- H$_2$O + I → HI + OH reaction with all species adsorbed on Al/Sc-terminated Al$_3$Sc(111): harmonic transition-state theory on RPBE//rev-vdW-DF2 base-10 logarithm of the per-site forward rate constant in s⁻¹ at 200 °C and unit coverages 1.3, base-10 logarithm of the per-site forward rate constant in s⁻¹ at 300 °C and unit coverages 2.9, base-10 logarithm of the per-site forward rate constant in s⁻¹ at 400 °C and unit coverages 4.1, log10 of the reverse rate constant in s⁻¹ at 300 °C, per site at unit coverages 9.5
- CCCC* dissociation into CCC* and C* on Ru(0001): harmonic transition-state theory on optB88-vdW//rev-vdW-DF2 (remark: the same calculation in rev-vdW-DF2 missed its lab check on barriers) log10 of the forward rate constant in s⁻¹ at 200 °C 1.5, log10 of the forward rate constant in s⁻¹ at 300 °C 3.4, log10 of the forward rate constant in s⁻¹ at 400 °C 4.8, log10 of the reverse rate constant in s⁻¹ at 300 °C, per site at unit coverages -2.0
- reaction RhCp(CO)2* + O* → Rh(cyclo[CCHCHCHCH])(CO)2* + OH* on Rh(111) precovered with 5.1 O per nm², 1.57 nm² cell: harmonic transition-state theory on RPBE//rev-vdW-DF2 (remark: may be too fast, as any rise to the separated fragments isn't counted) base-10 logarithm of the per-site forward rate constant in s⁻¹ at 200 °C and unit coverages -7.3, base-10 logarithm of the per-site forward rate constant in s⁻¹ at 300 °C and unit coverages -3.8, base-10 logarithm of the per-site forward rate constant in s⁻¹ at 400 °C and unit coverages -1.3
- dissociation of adsorbed CH$_3$CCHC(CH$_3$)O into adsorbed CH$_3$CCHCCH$_3$ and O on the Al/Rh-terminated RhAl(110) surface: harmonic transition-state theory on r²SCAN+rVV10//rev-vdW-DF2 (remark: the same calculation in rev-vdW-DF2 missed its lab check on barriers) log10 of the forward rate constant in s⁻¹ at 200 °C 6.9, log10 of the forward rate constant in s⁻¹ at 300 °C 7.9, log10 of the forward rate constant in s⁻¹ at 400 °C 8.6, log10 of the reverse rate constant in s⁻¹ at 300 °C, per site at unit coverages 4.1
- the reaction Mo(CH2CHCH2)(CO)* → Mo(CO)* + CH2CHCH2* on Mo(110): harmonic transition-state theory on RPBE//rev-vdW-DF2 log10 of the forward rate constant in s⁻¹ at 200 °C 5.1, log10 of the forward rate constant in s⁻¹ at 300 °C 6.4, log10 of the forward rate constant in s⁻¹ at 400 °C 7.4, log10 of the reverse rate constant in s⁻¹ at 300 °C, per site at unit coverages 9.3
- reaction Ir(hfac)(CO)2* + O* → Ir(hfac)(CO)* + CO2* on Ir(111), hfac: hexafluoroacetylacetonate: harmonic transition-state theory on r²SCAN+rVV10//rev-vdW-DF2 (remark: the same calculation in rev-vdW-DF2 missed its lab check on barriers) base-10 logarithm of the per-site forward rate constant in s⁻¹ at 200 °C and unit coverages -4.1, base-10 logarithm of the per-site forward rate constant in s⁻¹ at 300 °C and unit coverages -1.1, base-10 logarithm of the per-site forward rate constant in s⁻¹ at 400 °C and unit coverages 1.0, log10 of the reverse rate constant in s⁻¹ at 300 °C, per site at unit coverages 3.3
- elementary step cyclo[CH$_2$CH$_2$CHCHCH]* → c-C5H6* + H* on NiAl(110) (Al/Ni termination): harmonic transition-state theory on optB88-vdW//rev-vdW-DF2 (remark: the same calculation in rev-vdW-DF2 missed its lab check on barriers) log10 of the forward rate constant in s⁻¹ at 200 °C 7.6, log10 of the forward rate constant in s⁻¹ at 300 °C 8.6, log10 of the forward rate constant in s⁻¹ at 400 °C 9.4, log10 of the reverse rate constant in s⁻¹ at 300 °C, per site at unit coverages 9.2
- the reaction SiH3Cl* → SiH2Cl* + H* on Si-terminated NbSi2(10-12): harmonic transition-state theory on rev-vdW-DF2 (remark: this method missed its lab check on barriers) log10 of the forward rate constant in s⁻¹ at 200 °C 13.0, log10 of the forward rate constant in s⁻¹ at 300 °C 13.1, log10 of the forward rate constant in s⁻¹ at 400 °C 13.1, log10 of the reverse rate constant in s⁻¹ at 300 °C, per site at unit coverages 8.9, log₁₀ of the surface reaction probability per collision from the gas phase at 300 °C 0.0
- WO(OH)(a) → WO(a) + OH(a) on the tungsten (110) surface: harmonic transition-state theory on optB88-vdW//rev-vdW-DF2 (remark: the same calculation in rev-vdW-DF2 missed its lab check on barriers) log10 of the forward rate constant in s⁻¹ at 200 °C 1.2, log10 of the forward rate constant in s⁻¹ at 300 °C 3.2, log10 of the forward rate constant in s⁻¹ at 400 °C 4.7, log10 of the reverse rate constant in s⁻¹ at 300 °C, per site at unit coverages 10.1
- reaction MoO2Cl2* + Si* → MoO2Cl* + SiCl* on Si-terminated tetragonal MoSi2(112) precovered with 16.9 Si per nm², 1.24 nm² cell: harmonic transition-state theory on r²SCAN+rVV10//rev-vdW-DF2 (remark: the same calculation in rev-vdW-DF2 missed its lab check on clean surfaces' barriers; the surface itself rearranges; the layer rearranges into a lower form than its reference; the layer has a lower arrangement that the search missed; the barrier may be too low, as DFT didn't follow the whole path; DFT didn't follow the whole path; may be too fast, as any rise to the separated fragments isn't counted) base-10 logarithm of the per-site forward rate constant in s⁻¹ at 200 °C and unit coverages 11.4, base-10 logarithm of the per-site forward rate constant in s⁻¹ at 300 °C and unit coverages 11.5, base-10 logarithm of the per-site forward rate constant in s⁻¹ at 400 °C and unit coverages 11.5
- the reaction CCN* → CN* + C* on Si-terminated TaSi2(10-12): harmonic transition-state theory on optB88-vdW//rev-vdW-DF2 (remark: the same calculation in rev-vdW-DF2 missed its lab check on barriers; the surface itself rearranges) log10 of the forward rate constant in s⁻¹ at 200 °C -0.9, log10 of the forward rate constant in s⁻¹ at 300 °C 1.5, log10 of the forward rate constant in s⁻¹ at 400 °C 3.2, log10 of the reverse rate constant in s⁻¹ at 300 °C, per site at unit coverages 6.5
- TaN(10$\bar{1}$1) surface reaction Ta(NH)I$_4$* → TaNI$_4$* + H* (ε phase, N-terminated slab): harmonic transition-state theory on r²SCAN+rVV10//rev-vdW-DF2 (remark: the same calculation in rev-vdW-DF2 missed its lab check on barriers; only an estimate, as no saddle converged; further bonds break past the saddle) log10 of the forward rate constant in s⁻¹ at 200 °C 6.0, log10 of the forward rate constant in s⁻¹ at 300 °C 7.3, log10 of the forward rate constant in s⁻¹ at 400 °C 8.2, log10 of the reverse rate constant in s⁻¹ at 300 °C, per site at unit coverages -1.6
- CH$_3$CHCH$_3$(ads) → CH$_3$CCH$_3$(ads) + H(ads) on C54-TiSi$_2$(131) (Si/Ti termination, a < b < c): harmonic transition-state theory on RPBE//rev-vdW-DF2 log10 of the forward rate constant in s⁻¹ at 200 °C 4.2, log10 of the forward rate constant in s⁻¹ at 300 °C 5.7, log10 of the forward rate constant in s⁻¹ at 400 °C 6.8, log10 of the reverse rate constant in s⁻¹ at 300 °C, per site at unit coverages 9.2
- the reaction AlH(CH3CH(CH3)O)* → Al(CH3CH(CH3)O)* + H* on Al-terminated γ-TiAl(110): harmonic transition-state theory on optB88-vdW//rev-vdW-DF2 (remark: the same calculation in rev-vdW-DF2 missed its lab check on barriers) log10 of the forward rate constant in s⁻¹ at 200 °C 7.6, log10 of the forward rate constant in s⁻¹ at 300 °C 8.5, log10 of the forward rate constant in s⁻¹ at 400 °C 9.2, log10 of the reverse rate constant in s⁻¹ at 300 °C, per site at unit coverages 8.4
- TaCl$_5$* + AlI$_2$* → TaCl$_4$* + AlClI$_2$* step on the (110) surface of Al$_3$Ta with Al termination: harmonic transition-state theory on r²SCAN+rVV10//rev-vdW-DF2 (remark: the same calculation in rev-vdW-DF2 missed its lab check on barriers) base-10 logarithm of the per-site forward rate constant in s⁻¹ at 200 °C and unit coverages 11.6, base-10 logarithm of the per-site forward rate constant in s⁻¹ at 300 °C and unit coverages 11.7, base-10 logarithm of the per-site forward rate constant in s⁻¹ at 400 °C and unit coverages 11.8
- reaction H2* → 2 H* on Al-terminated θ-CuAl2(001) precovered with 8.2 CH3 per nm², 1.46 nm² cell: harmonic transition-state theory on RPBE//rev-vdW-DF2 (remark: the surface itself rearranges) log10 of the forward rate constant in s⁻¹ at 200 °C -1.0, log10 of the forward rate constant in s⁻¹ at 300 °C 0.8, log10 of the forward rate constant in s⁻¹ at 400 °C 2.1, log10 of the reverse rate constant in s⁻¹ at 300 °C, per site at unit coverages 3.7, base-10 logarithm of the reaction probability per incident gas molecule at 300 °C, if not blocked by the layer -11.5
- reaction SiClCH₃* → CH₃* + SiCl* on Si-terminated MnP-type RhSi(011) (axes b < a < c): harmonic transition-state theory on rev-vdW-DF2 (remark: this method missed its lab check on barriers) log10 of the forward rate constant in s⁻¹ at 200 °C 3.2, log10 of the forward rate constant in s⁻¹ at 300 °C 4.9, log10 of the forward rate constant in s⁻¹ at 400 °C 6.2, log10 of the reverse rate constant in s⁻¹ at 300 °C, per site at unit coverages 5.2
- reaction cyclo[C(C)CHCHCHCH]* → CHCHCHC(C)CH* on Ni-terminated δ-Ni2Si(100) (axes b < a < c): harmonic transition-state theory on rev-vdW-DF2 (remark: this method missed its lab check on barriers) log10 of the forward rate constant in s⁻¹ at 200 °C -3.0, log10 of the forward rate constant in s⁻¹ at 300 °C -0.2, log10 of the forward rate constant in s⁻¹ at 400 °C 1.8, base-10 logarithm of the reverse reaction rate constant in s⁻¹ at 300 °C 6.5
- SiCl(CH₃)₂* → SiClCH₃* + CH₃* on Cu(111): harmonic transition-state theory on r²SCAN+rVV10//rev-vdW-DF2 (remark: the same calculation in rev-vdW-DF2 missed its lab check on barriers) log10 of the forward rate constant in s⁻¹ at 200 °C 0.4, log10 of the forward rate constant in s⁻¹ at 300 °C 2.6, log10 of the forward rate constant in s⁻¹ at 400 °C 4.1, log10 of the reverse rate constant in s⁻¹ at 300 °C, per site at unit coverages 8.4
- adsorbed-state conversion of Hf(NH$_3$)Cl$_4$ into Hf(HCl)(NH$_2$)Cl$_3$ on (100)-oriented HfN with hafnium/nitrogen surface termination: harmonic transition-state theory on optB88-vdW//rev-vdW-DF2 (remark: the same calculation in rev-vdW-DF2 missed its lab check on barriers; the program warned about an electronic state) log10 of the forward rate constant in s⁻¹ at 200 °C -3.6, log10 of the forward rate constant in s⁻¹ at 300 °C -0.8, log10 of the forward rate constant in s⁻¹ at 400 °C 1.2, base-10 logarithm of the reverse reaction rate constant in s⁻¹ at 300 °C 11.4
- step in which surface-bound Al(N(CH$_3$)$_2$)2 and IrCl(CO)$_3$ react to leave Al(N(CH$_3$)$_2$)2Cl and Ir(CO)$_3$ bound to the (110) face of IrAl terminated by aluminum and iridium: harmonic transition-state theory on rev-vdW-DF2 (remark: this method missed its lab check on barriers; a lower path, on which other bonds change too, may exist; only an estimate, as no saddle converged) base-10 logarithm of the per-site forward rate constant in s⁻¹ at 200 °C and unit coverages 8.6, base-10 logarithm of the per-site forward rate constant in s⁻¹ at 300 °C and unit coverages 9.6, base-10 logarithm of the per-site forward rate constant in s⁻¹ at 400 °C and unit coverages 10.2, log10 of the reverse rate constant in s⁻¹ at 300 °C, per site at unit coverages 2.2
- decomposition of adsorbed Ti(NH$_3$)I to adsorbed TiI and adsorbed NH$_3$ on N/Ti-terminated TiN(100): harmonic transition-state theory on rev-vdW-DF2 (remark: this method missed its lab check on barriers) log10 of the forward rate constant in s⁻¹ at 200 °C 6.8, log10 of the forward rate constant in s⁻¹ at 300 °C 7.8, log10 of the forward rate constant in s⁻¹ at 400 °C 8.5, log10 of the reverse rate constant in s⁻¹ at 300 °C, per site at unit coverages 10.9
- CCHCHCHCHC* dissociation to CHCHCHC* + CHC* on Mo$_3$Si(110)-Si: harmonic transition-state theory on optB88-vdW//rev-vdW-DF2 (remark: the same calculation in rev-vdW-DF2 missed its lab check on barriers) log10 of the forward rate constant in s⁻¹ at 200 °C 1.4, log10 of the forward rate constant in s⁻¹ at 300 °C 3.7, log10 of the forward rate constant in s⁻¹ at 400 °C 5.3, log10 of the reverse rate constant in s⁻¹ at 300 °C, per site at unit coverages 4.0